Simulation summary

compound	space group	system	functional	work function φ [eV]
(010) KLaAl8 surface	C2/m, no. 12	4.4-Å-thick slab	PBE	3.6